tetragonal intermetallic Mo2Rh2Cu (space group I4mm) / DFT-PBEsol / computed band gap 0.00 eV
tetragonal lead calcium vanadium oxide PbCaVO4 (space group I4mm) / DFT-PBEsol / net moment 0.12 μB per atom